Computed values

| compound | case | functional | remark | result |
|---|---|---|---|---|
| underdense amorphous InGaZnO4 of density 4.75 g/cm³ | O atom (bonded to 1 Ga and 3 Zn at 1.81 to 2.32 Å), defect-free, quenched sample 3 | r²SCAN with semicore states | such values missed their lab check; a learned potential made the glass | C_Q(¹⁷O) 3.20 MHz |
| amorphous In-Ga-Zn oxide (In:Ga:Zn = 5:1:6) | O atom (bonded to 1 In and 3 Zn; 3.24 Å from the defect) at interstitial H (charge -1; as a hydroxyl; nearest metals In at 2.5 Å, In at 2.6 Å, Zn at 2.6 Å, Zn at 2.7 Å and In at 2.9 Å) | LAK on r²SCAN geometries | such values missed their lab check; a learned potential made the glass; it may ionize in a larger cell; metals trap two of the electrons, and in HSE06 such forms are almost never as stable as charge +1; includes a lasting rearrangement of the glass; the sign means little, as η is near 1 | C_Q(¹⁷O) -1.75 MHz |
| amorphous mixed oxide of indium, gallium and zinc in the atomic proportions 2:1:2 | O atom (bonded to 2 In and 2 Zn at 2.02 to 2.25 Å), defect-free, quenched sample 2 | r²SCAN with semicore states | such values missed their lab check; a learned potential made the glass; the sign means little, as η is near 1 | C_Q(¹⁷O) -2.41 MHz |
| amorphous Ga2O3 | O atom (bonded to 3 Ga; 3.67 Å from the defect) at an O vacancy holding one H (charge +1; as H on metal; the missing O was bonded to 3 Ga; nearest metals Ga at 1.7 Å, Ga at 2.0 Å, Ga at 2.0 Å, Ga at 2.9 Å and Ga at 3.1 Å) | r²SCAN | such values missed their lab check; a learned potential made the glass; the sign means little, as η is near 1 | C_Q(¹⁷O) -2.75 MHz; electric field gradient asymmetry parameter 0.98 |
| amorphous mixed oxide of indium, gallium and zinc in the atomic proportions 3:1:2 | O atom (bonded to 3 In at 2.03 to 2.09 Å), defect-free, quenched sample 3 | r²SCAN | such values missed their lab check; a learned potential made the glass | C_Q(¹⁷O) 4.47 MHz; electric field gradient asymmetry parameter 0.50 |
| amorphous In-Ga-Zn oxide (In:Ga:Zn = 1:1:2) | O atom (bonded to 2 Ga and 1 Zn; 3.12 Å from the defect) (the lower in coupling of 2 such) at an O vacancy (charge +2; the missing O was bonded to 1 In and 2 Ga; nearest metals In at 2.2 Å, Ga at 3.0 Å, Ga at 3.0 Å, Zn at 3.1 Å and Ga at 3.4 Å) | HSE06 on r²SCAN geometries | such values missed their lab check; a learned potential made the glass | C_Q(¹⁷O) -4.03 MHz |
| amorphous indium-gallium oxide (3:1 In:Ga) | O atom (bonded to 3 In and 1 Ga; 2.93 Å from the defect) at an O vacancy (charge 0; the missing O was bonded to 1 In and 2 Ga; nearest metals Ga at 1.6 Å, Ga at 1.9 Å, In at 2.0 Å, Ga at 3.2 Å and In at 3.2 Å) | LAK on r²SCAN geometries | such values missed their lab check; a learned potential made the glass | C_Q(¹⁷O) -2.51 MHz |